Computed values

formula	space group	theory	E_surf for the lowest-energy termination of the most easily formed face [J m-2]	work function ϕ of the energetically favoured termination of the easiest-to-form crystal face [eV]
La-Ta-Ru compound LaTa2Ru3	P6/mmm, #191	DFT-r2SCAN	0.88	2.52
Sc6As5Te	C2/m	DFT-r2SCAN	0.65	3.85